Compound & Case & Functional & Remark & Exit angle of the H2O (loose before the impact) ejected from the front (from the normal, the lower of its 2 distinct values) [degrees] & Exit angle of the H2O (loose before the impact) ejected from the front (from the normal, the higher of its 2 distinct values) [degrees] & Angle of emergence of the backscattered Ar from the normal [degrees] & θ_scat of reflected Ar (measured from the incident direction) [degrees] \\
\hline
α-quartz SiO2(0001) with 9.7 geminal silanols per nm², after adding 2.8 HF per nm² & one impact of a neutral 25 eV Ar atom, incident along the normal, on a line that passes 1.49 Å from H 2.4 Å above the top and 1.65 Å from O 1.6 Å above the top, slab at 0 K & r2SCAN molecular dynamics & not checked against measurements; one trajectory, not a mean & 41 & 58 & 45 & 135 \\